Simulation summary

We ran evGW0@PBEsol on NaYAg2Cl6 (space group R3) (P = 6 GPa) and found that its calculated direct band gap is 5.168 eV.
We ran HSE06 on AgBSe2 (space group I-42d) and found that its calculated direct band gap is 2.676 eV.
When Sr2SnTe3 (space group P-3m1) (same cell size and shape as Ca2SnTe3) is calculated with evGW0@PBEsol, the calculated direct band gap is 1.936 eV.
We ran HSE06 on Cu2ZnSiSe4 (space group Pmn21) (at 1 GPa) and found that its calculated direct band gap is 1.769 eV and its optical transition energy (median) is 6.135 eV. When Cu2ZnSiSe4 (wurtz-stannite, Pmn21) at ambient pressure is measured, the smallest direct gap is 2.35 eV (300 K).
When K4CdCl6 (potassium hexachlorocadmate) (space group R-3c) (-1.5% biaxial strain parallel to (0001)) is calculated with revM06, the calculated direct band gap is 7.091 eV.
We ran HSE06 on NaNCO (space group Cm) and found that its calculated direct band gap is 6.219 eV and its hole effective mass (harmonic mean over directions) is 2.404 m0.
We ran PBEsol on Pb3Cd2Se5 (space group R-3m) (uniaxially strained by +2% along [11-20]) and found that its calculated direct band gap is 0.352 eV.
When BaScGeF (space group P4/nmm) is calculated with B1WC, the calculated direct band gap is 1.615 eV.